orthorhombic Ca2Ga4SnGe (Cmmm) was studied in PET-OMAD-S (machine-learned potential), where its formation energy equals -0.36 eV atom⁻¹.

Within r²SCAN, tetragonal Hf4Fe3Ir (P4/mmm) is found to have a formation energy of -0.36 eV atom⁻¹.

orthorhombic AgGaSeS (Pmm2) (3 + 3 superlattice) was studied in HSE06, where its cell volume per atom equals 23.3 Å^3/atom.

Within r²SCAN, tetragonal MnCoZn2 (P4/mmm) is found to have an average DOS within approximately ±0.4 eV of the Fermi level of 0.414 states/eV per atom, a spin polarisation near the Fermi level of -33.06 %, a largest atomic spin magnetic moment of 3.650 Bohr magnetons and an orbital part of the moment on the most strongly magnetic element of 0.002 Bohr magnetons.